compound	symmetry	system	method	remark	result
2H-cadmium iodide	-	free-standing 2D crystal, 1-layer slab	DFT-LDA	-	ionization potential (IP) 6.3 eV
trigonal WMoN₂(112̄0) slab	P3m1	film 8.7 angstroms in thickness	DFT (PBE)	-	electronic DOS in a window of about ±0.2 eV centered on the Fermi energy 0.559 states/eV per atom
orthorhombic Ni₂Cu₃	Immm	-	EAM (force field)	without LO-TO splitting	highest optical phonon frequency at Γ 251 cm-1
monoclinic W₃VO₈	Cm	-	DFT (PBEsol)	-	computed band gap E_g 0.0 eV
hexagonal indium monosulfide (InS)	P6₃/mmc	free-standing 2D crystal, 1-layer slab	PBEsol+D3(BJ)	-	conduction band minimum below the vacuum level 4.6 eV
cubic perovskite potassium nickel trifluoride	-	neutral F vacancy defect (VF), 40-atom supercell, referenced to the pure elements	r²SCAN+rVV10	doubtful	energy of formation 5.8 eV
TaNb3N4	P-6m2	-	DFT-LDA	-	formation enthalpy -1.6 eV per atom
RhCo	R-3m	-	DFT (PBE)	-	magnetization M 1.2 μB per atom
rhombohedral InGaS₂	R3m	free-standing 2D crystal, 2 layers thick	vdW-DF	-	harmonic average of the effective mass of holes over crystal directions 3.506 m_e
cubic Ba₂CaMoO₆(110) slab	Fm3̄m	film 8.9 angstroms in thickness	SevenNet-l3i5 (machine-learned potential)	-	surface energy γ 0.9 J/m2
Sn3Ge5	R3	-	optB86b-vdW	-	electronic DOS in a window of about ±0.4 eV centered on the Fermi energy 0.342 states/eV per atom
tetragonal manganese sulfide (MnS)	I4̄m2	Bi dopant on a Mn site (BiMn), 1 of 16 replaced	PET-OMat-S (machine-learned potential)	doubtful	ΔE_sub 1.2 eV